## bare Cu(111), Br atom (in BBr2; bonded to B, and to Cu of the surface) of reacted BBr3 (split into BBr2 (on Cu) and Br (on Cu)), coverage 1.14 per nm²
RPBE ΔSCF on r2SCAN+rVV10 geometries results
remark: not checked against measurements; other products may be lower
Br 3d5/2 binding energy shift relative to Br bonded to B in gas-phase BBr3 (work function of the adsorbate-free surface added): -2.69 eV

## amorphous Si3N4 with 4.3 NH2 and 4.3 NH per nm², Br atom (bonded to Si of the surface; accepting an H bond from N) of reacted HfBr4 (split into Br3Hf (on N) and Br (on Si)), coverage 0.86 per nm²
r2SCAN ΔSCF on r2SCAN+rVV10 geometries results
remark: not checked against measurements; one small patch, and a learned potential made the glass; the surface is metastable, as it has a lower form; other products may be lower
Br 3d5/2 core-level shift (CLS) from the line of Br bound to Hf in gas-phase HfBr4: -2.79 eV
initial-state contribution to the Br 3d5/2 core-level shift relative to Br bonded to Hf in gas-phase HfBr4: -1.89 eV
final-state component ΔE_final of the Br 3d5/2 shift from Br bonded to Hf in HfBr4 gas: -0.90 eV